{"formula": "MoO2I2* → MoO2I* + I* on Mo(110) already carrying 10.7 × 10¹⁴ Si adatoms/cm²", "case": "1.12 nm² cell", "xc": "RPBE//rev-vdW-DF2", "remark": "no saddle, and the path may rise further; a reactant or product has no intact minimum", "highest energy on the proposed pathway, relative to the vapour-phase reactant [eV]": -1.41}